Computed values

HSEsol predicts that W₂Ti₂S₇Se (P3m1) has an electronic density of states near the Fermi level (within about 0.4 eV) of 0.163 states/eV per atom.

r²SCAN predicts that TiTa2AlC2 (P63/mmc) has an electronic density of states near the Fermi level (within about 0.4 eV) of 0.267 states/eV per atom.

LAK gives TiTaCN (P31m) an electronic density of states near the Fermi level (within about 0.4 eV) of 0.366 states/eV per atom.

HSE predicts that SbGaAlAs3 (C2221) has an electronic density of states near the Fermi level (within about 0.4 eV) of 0.190 states/eV per atom.

GGA-PBEsol predicts that Co₂Al₂PbSi (Imma) has an electronic density of states near the Fermi level (within about 0.4 eV) of 0.449 states/eV per atom, a spin polarization near the Fermi level of 9.01 %, an arithmetic mean of the Voigt and Reuss shear moduli of 64.84 GPa, a Young's modulus E in the Hill approximation of 164.0 GPa, a maximum spin magnetic moment on a single atom of 0.511 Bohr magnetons and a Poisson's ratio νH in the Hill approximation of 0.265.

r²SCAN gives TaNb2WO6 (R3) an electronic density of states near the Fermi level (within about 0.4 eV) of 0.568 states/eV per atom and an ω_max(Γ) of the simulation cell of 595.2 cm-1.

r²SCAN gives Hf₂MoPt (P4/mmm) an electronic density of states near the Fermi level (within about 0.4 eV) of 0.614 states/eV per atom.

r²SCAN gives Ca₄La₃YZn₄ (Cm) an electronic density of states near the Fermi level (within about 0.4 eV) of 0.918 states/eV per atom, an ω_max(Γ) of the simulation cell of 191.4 cm-1 and a mixing energy relative to CaLaZn and CaYZn in the I4mm structure of 8.173 meV/atom.

SOGGA gives MgPt₂Co (C2/m) an electronic density of states near the Fermi level (within about 0.4 eV) of 0.894 states/eV per atom, a spin polarization near the Fermi level of -51.00 % and a maximum spin magnetic moment on a single atom of 1.778 Bohr magnetons.

HSE12 gives Cr₅Cu (P2/m) an electronic density of states near the Fermi level (within about 0.4 eV) of 0.516 states/eV per atom.

r2SCAN+D3(BJ) predicts that Ti₂Nb₂SeS (Imma) has an electronic density of states near the Fermi level (within about 0.4 eV) of 0.590 states/eV per atom, an ω_max(Γ) of the simulation cell of 334.4 cm-1 and a mixing energy relative to TiNbSe and TiNbS in the P4/nmm structure of 6.948 meV/atom.

WC gives fluorite-type LuH2 (Fm-3m) an electronic density of states near the Fermi level (within about 0.4 eV) of 0.191 states/eV per atom.

LDA predicts that Pd₁₀CdIn (C2/m) (remark: doubtful) has an electronic density of states near the Fermi level (within about 0.4 eV) of 0.968 states/eV per atom.

WC gives Fe₂PbO₄ (Fd3̄m) (remark: not the ground state) an electronic density of states near the Fermi level (within about 0.4 eV) of 0.749 states/eV per atom, a spin polarization near the Fermi level of -23.56 % and a maximum spin magnetic moment on a single atom of 3.797 Bohr magnetons.

EV93 gives Bi₂Te₂SeS (P1̄) (same cell size and shape as Sb₂Te₂SeS) an electronic density of states near the Fermi level (within about 0.4 eV) of 0.453 states/eV per atom.

revTPSS predicts that SnPbGe2 (P3m1) has an electronic density of states near the Fermi level (within about 0.4 eV) of 0.126 states/eV per atom.

r²SCAN gives TiAu3 (Fmmm) an electronic density of states near the Fermi level (within about 0.4 eV) of 0.682 states/eV per atom.

SCAN predicts that YNiIn₂ (Cmcm) has an electronic density of states near the Fermi level (within about 0.4 eV) of 0.427 states/eV per atom.

SCAN+rVV10 predicts that TaSn₃S₄Se₄ (P3m1) has an electronic density of states near the Fermi level (within about 0.4 eV) of 0.240 states/eV per atom.

GGA-PBEsol gives Sn₃CSi₆ (Cm) an electronic density of states near the Fermi level (within about 0.4 eV) of 0.085 states/eV per atom, an arithmetic mean of the Voigt and Reuss shear moduli of 49.72 GPa, a Young's modulus E in the Hill approximation of 124.1 GPa, an ω_max(Γ) of the simulation cell of 705.5 cm-1, a Poisson's ratio νH in the Hill approximation of 0.248 and a Vickers hardness (empirical model) of 7.507 GPa.

GGA-PBEsol predicts that ordered Mo₀.₅W₀.₅Pt₄ (P4/m) has an electronic density of states near the Fermi level (within about 0.4 eV) of 0.858 states/eV per atom, an arithmetic mean of the Voigt and Reuss shear moduli of 127.2 GPa, a Young's modulus E in the Hill approximation of 334.7 GPa, an ω_max(Γ) of the simulation cell of 197.2 cm-1, a mixing energy relative to MoPt₄ and WPt₄ in the I4/m structure of -0.130 meV/atom and a Poisson's ratio νH in the Hill approximation of 0.316.

r²SCAN predicts that V₄GeTe₈ (F4̄3m) has an electronic density of states near the Fermi level (within about 0.4 eV) of 0.461 states/eV per atom, a spin polarization near the Fermi level of 77.08 % and a maximum spin magnetic moment on a single atom of 2.092 Bohr magnetons.

rVV10+SOC predicts that NiCoS₂ (P4̄m2) has an electronic density of states near the Fermi level (within about 0.4 eV) of 1.033 states/eV per atom, a maximum spin magnetic moment on a single atom of 1.267 Bohr magnetons and a largest magnitude of the atomic orbital moment μL of 0.043 Bohr magnetons.

r²SCAN gives ordered Ta₀.₇₅Nb₀.₂₅Pd (I4/mmm) an electronic density of states near the Fermi level (within about 0.4 eV) of 0.688 states/eV per atom, an ω_max(Γ) of the simulation cell of 225.8 cm-1 and a mixing energy relative to NbPd and TaPd in the P4/mmm structure of -1.888 meV/atom.

GGA-PBEsol gives Bi-IV an electronic density of states near the Fermi level (within about 0.4 eV) of 0.543 states/eV per atom.

GGA-PBEsol predicts that Ti₂NbPd (Cmmm) (remark: doubtful: it relaxed to a cell whose proportions differ from the given one's by over 8%) has an electronic density of states near the Fermi level (within about 0.4 eV) of 0.971 states/eV per atom.

r2SCAN+SOC gives Pd₂Cd₅Au (Cmmm) an electronic density of states near the Fermi level (within about 0.4 eV) of 0.318 states/eV per atom.

OFR2 predicts that MgSnPbAs₂ (Cm) has an electronic density of states near the Fermi level (within about 0.4 eV) of 0.248 states/eV per atom.

HSE predicts that YZrSb₂ (C2/m) has an electronic density of states near the Fermi level (within about 0.4 eV) of 0.415 states/eV per atom.

GGA-PBEsol gives Y3LuGaB3 (Cm) an electronic density of states near the Fermi level (within about 0.4 eV) of 0.691 states/eV per atom, an arithmetic mean of the Voigt and Reuss shear moduli of 54.40 GPa, a Young's modulus E in the Hill approximation of 132.0 GPa, an ω_max(Γ) of the simulation cell of 691.7 cm-1, a Poisson's ratio νH in the Hill approximation of 0.213 and a longitudinal sound speed in the polycrystalline material of 4.839 km s⁻¹.

GGA-PBEsol gives La₂Au₄ZnCd₃ (C222) an electronic density of states near the Fermi level (within about 0.4 eV) of 0.513 states/eV per atom, an ω_max(Γ) of the simulation cell of 170.2 cm-1 and a mixing energy relative to LaAu₂Zn₂ and LaAu₂Cd₂ in the I4/mmm structure of 6.513 meV/atom.

GGA-PBEsol gives Mg3Hg3Zn2O8 (P4mm) an electronic density of states near the Fermi level (within about 0.4 eV) of 0.077 states/eV per atom.